Calculated properties

Calculations on La3IrAu2 [C2/m] with r²SCAN yield a number of electrons in occupied 5d states per La atom of 2.1, an occupied La 5d band centre relative to EF of -2.59 eV, a number of electrons in occupied 4f states per La atom of 0.2, an occupied La 4f band centre relative to EF of -2.36 eV, a number of electrons in occupied 5d states per Ir atom of 8.0 and an occupied Ir 5d band centre relative to EF of -2.70 eV. With r²SCAN, we obtain for Ba5AgIn4 [P4/mmm] a real part of the dielectric function at 633 nm of -6.8 and a dielectric loss factor ε″ at 633 nm wavelength of 13. Calculations on AgZn4Al7 [P-3m1] with r²SCAN yield an Ag-4d N(EF) per eV per Ag atom of 0.054, a Zn-3d N(EF) per eV per Zn atom of 0.012 and an Al-3p N(EF) per eV per Al atom of 0.25. With r²SCAN, we obtain for Rb2Cu2PuS4 [C2/m] a shortest Cu–S distance of 2.31 Å, a shortest Pu–S distance of 2.71 Å and a shortest Rb–S distance of 3.32 Å.